## orthorhombic Au2Sb (Cmcm)
DFT-r2SCAN results
atomic volume: 22.0 Å3/atom

## tetragonal Pt3Si (I4/mcm)
DFT-r2SCAN results
interband part of Im ε(ω) at a photon energy of 3 eV: 16
interband part of Im ε(ω) at a photon energy of 5 eV: 8.7

## rhombohedral In2Sb3 (R-3m)
r2SCAN+rVV10 results
DOS at the Fermi level (SOC included): 0.39 per eV per atom

## monoclinic Tl2PrBiS4 (P2/m)
r2SCAN+rVV10 results
remark: 4f levels left out
E_hull: 8 meV/atom
density: 6.70 g cm⁻³
ΔEf with SOC: -1.013 eV atom⁻¹

## orthorhombic KSb(NO3)F3 (Pbca)
DFT-r2SCAN results
principal EFG component Vzz at the K site: 0.79 ×10²¹ V/m²
potassium electric field gradient (EFG) asymmetry parameter: 0.99
absolute value of the nuclear quadrupole coupling constant of potassium: 1.15 MHz
max. NQR freq. (K): 0.662 MHz
principal EFG component Vzz at the Sb site: -34.7 ×10²¹ V/m²
antimony electric field gradient (EFG) asymmetry parameter: 0.02

## tetragonal Sr3CrO5 (I4/mcm)
DFT-HSE06 results
max abs(m) in Cr atomic spheres: 1.50 Bohr magnetons

## BaCa(O2)2 (P-1)
DFT-r2SCAN results
energy spacing of the two uppermost valence bands: 0.02 eV

## hexagonal CaZr3N4 (P6_3/mmc)
DFT-r2SCAN results
electronic DOS at the Fermi energy: 0.21 per eV per atom

## triclinic GeTeCl (P-1)
r2SCAN+rVV10 results
Ge–Cl nearest-neighbor distance: 2.28 Å
closest Te–Te contact distance: 2.75 Å

## rhombohedral SrRh2PdGa4 (R-3m)
DFT-r2SCAN results
interband part of Im ε(ω) at a photon energy of 3 eV: 7.4
interband part of Im ε(ω) at a photon energy of 5 eV: 5.6

## Ca2Zn4SnGe3 (P-4m2), 119Sn Mössbauer spectrum
DFT-r2SCAN results
Sn isomer shift relative to CaSnO3 or SnO2: 2.09 mm/s
Sn quadrupole splitting: 1.22 mm/s
principal EFG component Vzz at the Sn site: -14.7 ×10²¹ V/m²
tin electric field gradient (EFG) asymmetry parameter: 0.00

## triclinic Cd2FeGeO4 (P1)
r2SCAN+U results
elastic constant C45: 5.9 GPa
elastic constant C46: 1.0 GPa
elastic constant C56: 7.5 GPa

## tetragonal U2RuGa8 (P4/mmm)
DFT-r2SCAN results
shear modulus: 67.3 GPa
Young modulus: 165 GPa
Poisson ratio (ν): 0.23
density: 9.23 g cm⁻³
bulk modulus: 101 GPa
Ranganathan–Ostoja-Starzewski anisotropy index: 0.07

## rhombohedral Sc2AsS (R-3m)
DFT-r2SCAN results
electronic DOS at the Fermi energy: 0.37 per eV per atom

## Sr2Mg3In2 (C2/m)
DFT-r2SCAN results
average volume of strontium atoms by Bader partitioning: 23.0 Å^3
average volume of magnesium atoms by Bader partitioning: 17.0 Å^3
average volume of indium atoms by Bader partitioning: 55.5 Å^3

## orthorhombic Hf2Co2In (Immm)
DFT-r2SCAN results
ε1 at 633 nm: 0.24
dielectric loss factor ε″ at 633 nm wavelength: 20

## monoclinic CsBiSiS4 (P2_1/c)
r2SCAN+rVV10 results
average volume of cesium atoms by Bader partitioning: 38.6 Å^3
average volume of bismuth atoms by Bader partitioning: 22.1 Å^3
average volume of silicon atoms by Bader partitioning: 5.5 Å^3
average volume of sulfur atoms by Bader partitioning: 32.2 Å^3

## hexagonal YbGaGe (P6_3/mmc)
DFT-r2SCAN results
atomic volume: 21.0 Å3/atom

## tetragonal CuAgZn5 (P4/mmm)
DFT-r2SCAN results
bulk resistivity times mean free path along the axis where the product is largest: 9.17 ×10⁻¹⁶ Ω m²

## trigonal Ra3CdTa2O9 (P-3m1)
DFT-r2SCAN results
atomic volume: 15.0 Å3/atom

## rhombohedral Sr8AsP3Br4 (R-3m)
r2SCAN+rVV10 shifted to the HSE06 gap results
RI at 589 nm (polarization ⊥ c): 2.60
RI at 589 nm (along c): 2.48

## orthorhombic Ca3Pd3TlPb2 (Amm2)
DFT-r2SCAN results
CIE 1976 lightness: 82
CIE a*: 0.00
yellowness (b*): 8
colour coordinate C* (CIELAB): 8

## tetragonal Mn3Ir (P4/mmm), Ir-193 Mossbauer data
DFT-r2SCAN results
Ir isomer shift relative to Ir metal: 0.85 mm/s

## orthorhombic LaO(NO3) (Pmmn)
DFT-r2SCAN results
⟨q_Bader⟩(La): 2.21 e
⟨q_Bader⟩(N): 0.93 e
⟨q_Bader⟩(O): -0.79 e

## cubic Y4RuAg (F-43m)
DFT-r2SCAN results
principal EFG component Vzz at the Ru site: 5.38 ×10²¹ V/m²
ruthenium electric field gradient (EFG) asymmetry parameter: 0.00
absolute value of the nuclear quadrupole coupling constant of ruthenium: 59.8 MHz
max. NQR freq. (Ru): 17.9 MHz
principal EFG component Vzz at the Ag site: -2.65 ×10²¹ V/m²
silver electric field gradient (EFG) asymmetry parameter: 0.00

## orthorhombic K2NaTiF6 (Immm)
r2SCAN+U results
onset of opposite-spin states below the top of the valence band: 4.66 eV
energy separation between the spin-up and spin-down conduction band minima: 0.62 eV

## tetragonal Ca5Mg2Zn2Ga (P4/mbm)
DFT-r2SCAN results
N_3d(EF) of Ca in states/(eV·Ca atom): 0.67
N_3d(EF) of Zn in states/(eV·Zn atom): 0.004
N_4s(EF) of Ga in states/(eV·Ga atom): 0.031
N_4p(EF) of Ga in states/(eV·Ga atom): 0.79

## tetragonal Hf2BiSb (P4mm)
DFT-r2SCAN results
N_5d(EF) of Hf in states/(eV·Hf atom): 0.73
N_6s(EF) of Bi in states/(eV·Bi atom): 0.025
N_6p(EF) of Bi in states/(eV·Bi atom): 0.36
N_5s(EF) of Sb in states/(eV·Sb atom): 0.035
N_5p(EF) of Sb in states/(eV·Sb atom): 0.31

## triclinic C13H11Cl2CuN3OS (P-1)
r2SCAN+rVV10 shifted to the HSE06 gap results
calculated onset–gap separation (E_onset − E_gap): 0.18 eV
direct-transition absorption onset at α = 10 × 10⁴ cm⁻¹: 4.30 eV
direct-transition absorption coefficient α(589 nm): 0.00 per μm
limiting efficiency of a 0.5-micrometre-thick solar cell based on the direct absorption spectrum: 13.1 %

## BaVO3Cl (Pnma)
DFT-r2SCAN results
electron band mass: 3.80 mₑ

## monoclinic Cs2NaP7 (P2_1/c)
r2SCAN+rVV10 results
atomic volume: 28.9 Å3/atom

## tetragonal GaPaMoO6 (P4_2nm)
DFT-r2SCAN results
E_hull: 159 meV/atom
E_coh per atom: 6.16 eV atom⁻¹
density: 7.51 g cm⁻³
ΔEf with SOC: -2.631 eV atom⁻¹